Simulation summary

formula, symmetry, case, functional, result
Al7P3As4, C2, -, GFN1-xTB (tight binding), volume 21.5 Å³/atom
W₄S₇Se, P3m1, uniaxially strained by -2% along [112̄0], r²SCAN, hole mass (harmonic mean over directions) 0.906 m_e